DFT results

* hydroxylated α-cristobalite SiO2(101) with 4.9 single silanols per nm², reaction O-Mo(NtBu)2(NMe2)* + H2O → O-Mo(NtBu)(NHtBu)(NMe2)(OH)* (addition across a double bond; following O-H* + Mo(NtBu)2(NMe2)2 → O-Mo(NtBu)2(NMe2)* + HNMe2; the grafted Mo is bonded to one O of the surface), surface supercell of 1.63 nm²: transition-state theory on ωB97M-V//r2SCAN+rVV10 (remark: not checked against measurements) log10 of the rate constant of crossing the barrier in s⁻¹ (from the adsorbed state, 300 °C) 7.5, log10 of the rate constant of crossing the barrier in s⁻¹ (from the adsorbed state, 400 °C) 8.3